4Hb-TaS2 (P63/mmc), Cd substituting for Ta (site 2 of 2), 1 in 12
functional: optB88-vdW
density of states within about 0.4 eV of the Fermi energy: 0.474 states/eV per atom

Ag₄Al₃ (R3), neutral point defect V_{Al}, 28-atom cell
functional: PBEsol
density of states within about 0.4 eV of the Fermi energy: 0.284 states/eV per atom

Ti₄W₄C₅ (R3m), point defect P_{C} (site 2 of 3), 1 in 10
functional: r2SCAN
density of states within about 0.4 eV of the Fermi energy: 0.446 states/eV per atom

BaPd₄SnP₂ (P4/mmm)
functional: optB88-vdW
density of states within about 0.4 eV of the Fermi energy: 0.574 states/eV per atom

CuTiGe (Pnma)
functional: HSE06
density of states within about 0.4 eV of the Fermi energy: 0.425 states/eV per atom

Cu4Al3 (R-3), neutral H interstitial, 28-atom cell
functional: rev-vdW-DF2
density of states within about 0.4 eV of the Fermi energy: 0.222 states/eV per atom

Hf₂Mn₃Ge (P6₃/mmc)
functional: HSE06
density of states within about 0.4 eV of the Fermi energy: 0.510 states/eV per atom
degree of spin polarisation around EF: -33.43 %
largest on-site spin moment: 3.243 Bohr magnetons

Ba₄Ga₂O (P2₁/m), neutral point defect Gaᵢ, 28-atom cell
functional: HISS
density of states within about 0.4 eV of the Fermi energy: 0.526 states/eV per atom

Ca₃Mg₂Al₇ (C2/m), point defect Ga_{Al} (6-fold site), 1 in 21
functional: LDA
density of states within about 0.4 eV of the Fermi energy: 0.414 states/eV per atom

ZrNi₂Sb (P6₃/mmc), point defect Pd_{Ni}, 1 in 16
functional: PBEsol
density of states within about 0.4 eV of the Fermi energy: 0.612 states/eV per atom

In₂AlAs₃ (P3̄m1), neutral point defect V_{As} (next to 6 In), 24-atom cell
functional: mBEEF
remark: doubtful
density of states within about 0.4 eV of the Fermi energy: 0.337 states/eV per atom

LaRhGa (P4/nmm)
functional: HISS
density of states within about 0.4 eV of the Fermi energy: 0.554 states/eV per atom